Compound, Space group, Case, Theory, Remark, Substitution energy E_sub [eV]
Mg3BN3, "P6_3/mmc, No. 194", "Ti-for-Mg substitution (3-fold site), site fraction 1/24", MACE-MPA-0 (machine-learned potential), -, -1.20
CuInTe2, I-42d, "Zr substituting for Cu, 1 in 8", GGA-PBEsol, doubtful, 0.70
SrMg2Pt, R3m, "Fe substituting for Pt, 1 in 8", HSE06 hybrid DFT, -, 3.29
CuAu-type IrNb, -, "Ag-for-Ir substitution, site fraction 1/16", DFT-LDA, doubtful: it includes the strain energy of another functional's geometry, 1.53
L12 Cu3Pt, -, "Bi-for-Cu substitution, site fraction 1/24", r2SCAN+SOC, doubtful: it includes the strain energy of another functional's geometry, 1.16
AuBa2, "I4_1/amd, No. 141", "Zn-for-Au substitution, site fraction 1/8", GGA-PBEsol, -, 1.58
1T-PdTe2, -, "Al-for-Pd substitution, site fraction 1/9", rev-vdW-DF2, -, -0.07
Yb5Cu2Cd, Fmmm, "Ta substituting for Yb (3-fold site), 1 in 20", r2SCAN meta-GGA, doubtful: it includes the strain energy of another functional's geometry, 2.87
inverse Heusler GaCoMn2, "F-43m, No. 216", "Ru-for-Co substitution, site fraction 1/8", PET-OMat-S (machine-learned potential), -, 0.19
FeSi-type RuGe, -, "Sn-for-Ru substitution, site fraction 1/16", MACE-MPA-0 (machine-learned potential), -, 1.69
TaSn2PtSe8, P3m1, "S substituting for Se (site 5 of 8), 1 in 32", PET-MAD-S 1.6 (machine-learned potential), doubtful: it includes the strain energy of another functional's geometry, -0.01
Al2Ag2Se3Te, "C2, No. 5", "Sb-for-Te substitution, site fraction 1/4", optB88-vdW, doubtful: it includes the strain energy of another functional's geometry, 1.45
Sc4SeS3, Cmmm, "Br substituting for S (site 1 of 2), 1 in 12", r2SCAN+SOC, doubtful: it includes the strain energy of another functional's geometry, 2.96
SnHfS4, "C2/m, No. 12", "Ti-for-Sn substitution, site fraction 1/6", r2SCAN+D3(BJ)-ATM, -, -3.04
Hf2TiSe4Te2, C2/m, "La substituting for Hf, 1 in 6", BEEF-vdW, doubtful: it includes the strain energy of another functional's geometry, -0.17
MnFe2Cd, P4/mmm, "Mg substituting for Mn, 1 in 8", GGA-PBEsol, -, -0.46
Bi6CaSr, "P4/mmm, No. 123", "Ba-for-Sr substitution, site fraction 1/4", PET-OMAD-S (machine-learned potential), -, -0.12
Al3Ga3PAs5, "P1, No. 1", "S-for-As substitution (site 2 of 5), site fraction 1/10", r2SCAN meta-GGA, doubtful, 0.34
Ga6AlP2As5, Cm, "Ge substituting for Ga (site 6 of 6), 1 in 12", PET-OMAD-S (machine-learned potential), -, 0.73
BiCu4Au8, "C2/m, No. 12", "Cd-for-Au substitution (14-fold site), site fraction 1/16", r2SCAN meta-GGA, -, -0.44
cubic perovskite BaNbO3, Pm-3m, "Rb substituting for Ba, 1 in 8", GGA-PBEsol, doubtful, 1.31
Ni6AgS8, R-3, "Br substituting for S (next to 1 Ag and 3 Ni), 1 in 16", r2SCAN meta-GGA, -, 0.23
Al6As5Sb, "P-4m2, No. 115", "Te-for-As substitution (site 3 of 3), site fraction 1/20", r2SCAN meta-GGA, -, 1.42
NiAs-type CoSb, -, "Sn-for-Sb substitution, site fraction 1/16", r2SCAN meta-GGA, -, 0.23